First-principles data

Compound, Space group, System, Theory, Remark, Result
Ag2CdSiTeSe3, Cm, substitutional Al on the Si site (AlSi), r2SCAN+rVV10 with HSE06 band edges, -, transition level above valence band (0/-1) 0.05 eV; transition level below conduction band (0/-1) 1.16 eV
C, Fd-3m, Sn on C's site next to Sn on C's site, r2SCAN, Sn_C–Sn_C(-2) may not be converged, metastable transition level above valence band (-1/-2) 3.71 eV
Bi2MgO4, C2/m, "interstitial H (H_i), in the growth that favours it most", r2SCAN with HSE06 band edges, -, formation energy with Fermi level at valence band top (charge +1) -1.48 eV; formation energy with Fermi level at valence band top (charge -1) 4.11 eV
Sr3P14, P21/c, "Sr vacancy, site 4e at 0.2 0.16 0.39, in the growth that favours it most", r2SCAN with HSE06 band edges, further charges may be stable, formation energy with Fermi level at valence band top (charge +2) 1.12 eV; formation energy with Fermi level at valence band top (charge +1) 2.10 eV; formation energy with Fermi level at valence band top (charge 0) 2.13 eV; formation energy with Fermi level at valence band top (charge -2) 4.20 eV
painite (CaAl9ZrO15(BO3)), -, "neutral Al vacancy defect (VAl), site 6h at 0.01 0.34 0.25, Al-rich", r2SCAN, -, unrelaxed formation energy 14.03 eV; change of net moment 1 μB
Ge(SeO3)2, Pa-3, Sb on Ge's site, HSE06, further charges may be stable, transition level above valence band (+1/-1) 4.13 eV; transition level below conduction band (+1/-1) 0.96 eV
Ca2Co6P5, I4/mmm, "(103) facet, terminated by a half-occupied layer of P over P and Co", r2SCAN, -, tensile surface stress averaged over directions 0.2 N/m
La2Si3O9, C2/m, "(11-2) surface, ending in O over O and 2 O", r2SCAN, -, filled surface states above valence top 0.37 eV; empty surface states below conduction bottom 0.11 eV; tensile surface stress averaged over directions 0.7 N/m
Sr2YAlTe5, Cmc2_1, "substitutional Li on the Sr site (LiSr), site 4a at 0 0.12 0.36", HSE06, -, transition level above valence band (+1/-1) 0.21 eV; transition level below conduction band (+1/-1) 1.55 eV
Al2Se3, Cc, "Se on Al's site, site 4a at 0.03 0.25 0.5", DD-RSH-CAM, -, transition level above valence band (-1/-2) 2.33 eV; transition level below conduction band (-1/-2) 1.14 eV; transition level above valence band (-2/-3) 2.61 eV; transition level below conduction band (-2/-3) 0.86 eV
NaEu(C2O4)(SO3)·3H2O, P-1, "(01-1) facet, terminated by a half-occupied layer of H over H, from the bulk band edges", HSE06, -, ionization energy 7.07 eV
MgB2C2, Cmce, "B on C's site, site 8f at 0 0.08 0.77", r2SCAN with HSE06 band edges, further charges may be stable, unpaired electrons (charge 0) 1; unpaired electrons (charge -1) 0.00